HSE06 gives the (010) surface of Mg2CdZnO4 (space group Cm) (8.3 Å film) a conduction band minimum below the vacuum level of 3.35 eV.

PBEsol predicts that the (110) surface of Cs2KCrBr6 (space group Fm-3m) (7.9 Å film) has a conduction band minimum below the vacuum level of 3.82 eV.

N12-SX predicts that the (100) facet of KLiZnTe₂ (space group C2/m) (12.0 Å film) has a conduction band minimum below the vacuum level of 2.05 eV.

PBEsol predicts that a nanosheet of ordered WS₁.₅Te₀.₅ (remark: doubtful) has a conduction band minimum below the vacuum level of 4.23 eV.

PBEsol gives the (110) facet of ordered FrBr₀.₄I₀.₆ (space group C2/m) (20.3 Å film) a conduction band minimum below the vacuum level of 1.88 eV.

PBEsol+D3(BJ) predicts that the (001) facet of KTlCl₄ (space group I4₁/a) (3.8 Å film) has a conduction band minimum below the vacuum level of 4.34 eV.

PBEsol gives the (11-20) facet of FrZnAs (space group P-6m2) (8.5 Å film) a conduction band minimum below the vacuum level of 2.37 eV.

HSE06 predicts that the (11-20) surface of rhombohedral BaBiO3 (space group R-3) (9.3 Å film) has a conduction band minimum below the vacuum level of 3.97 eV.

r2SCAN+D3(BJ)-ATM gives a nanosheet of V₂CdBr₆ (space group C2/m) (1 layer) (remark: not the ground state) a conduction band minimum below the vacuum level of 3.17 eV.

HSEsol predicts that the (110) facet of ordered GeSe₀.₂₅Te₀.₇₅ (space group P2/c) (10.4 Å film) (remark: doubtful: the cells may differ in a second way, such as a distortion that only some of them made, so their differences needn't come from the stated change) has a conduction band minimum below the vacuum level of 3.56 eV.

PBEsol+U predicts that the (100) surface of Cs2UO4 (space group I4/mmm) (6.6 Å film) has a conduction band minimum below the vacuum level of 1.91 eV.

HSE12+SOC predicts that the (110) facet of Al₂AsBi (space group I-42d) (6.4 Å film) has a conduction band minimum below the vacuum level of 4.60 eV.